ScMgIr₂ (space group P4/mmm, No. 123); r²SCAN; states at Fermi level with spin-orbit coupling: 0.33 per eV per atom; cohesive energy with spin-orbit coupling: 5.37 eV/atom
UCoGe (space group Pnma); r²SCAN; states at Fermi level with spin-orbit coupling: 0.53 per eV per atom
Y₃HfRu₄ (space group R3̄m, No. 166); r²SCAN; states at Fermi level with spin-orbit coupling: 0.55 per eV per atom; cohesive energy with spin-orbit coupling: 5.76 eV/atom
MgPtAl₄ (space group Cmcm, No. 63); r²SCAN; states at Fermi level with spin-orbit coupling: 0.29 per eV per atom; cohesive energy with spin-orbit coupling: 4.01 eV/atom
La₂AuAl₆Si₄ (space group R3̄m, No. 166); r²SCAN; states at Fermi level with spin-orbit coupling: 0.27 per eV per atom
Sc₄Pt₅Cu (space group P4/mmm, No. 123); r²SCAN; states at Fermi level with spin-orbit coupling: 0.35 per eV per atom; cohesive energy with spin-orbit coupling: 5.68 eV/atom
LaPtIn (space group P6̄2m, No. 189); r²SCAN; states at Fermi level with spin-orbit coupling: 0.73 per eV per atom
KPt4B4 (space group I4/m); r²SCAN; states at Fermi level with spin-orbit coupling: 0.29 per eV per atom; cohesive energy with spin-orbit coupling: 5.37 eV/atom
HfCu6Zn5 (space group Cmmm); r²SCAN; states at Fermi level with spin-orbit coupling: 0.25 per eV per atom; cohesive energy with spin-orbit coupling: 3.15 eV/atom
Au₂InGe (space group R3̄m, No. 166); r²SCAN; states at Fermi level with spin-orbit coupling: 0.40 per eV per atom
TaZnAl2 (space group I4/mmm); r²SCAN; states at Fermi level with spin-orbit coupling: 0.35 per eV per atom; cohesive energy with spin-orbit coupling: 4.27 eV/atom
Sr₂AgSn₈ (space group P4/mmm, No. 123); r²SCAN; states at Fermi level with spin-orbit coupling: 0.47 per eV per atom
Ba₂Ca₃Sn₄ (space group P2₁/c, No. 14); r²SCAN; states at Fermi level with spin-orbit coupling: 0.86 per eV per atom
UCo₆Ge₆ (space group P6/mmm, No. 191); r²SCAN; states at Fermi level with spin-orbit coupling: 0.42 per eV per atom
Ca2PtGa3 (space group Cm); r²SCAN; states at Fermi level with spin-orbit coupling: 0.31 per eV per atom
SrIrPdGaSn (space group P4/nmm, No. 129); r²SCAN; states at Fermi level with spin-orbit coupling: 0.53 per eV per atom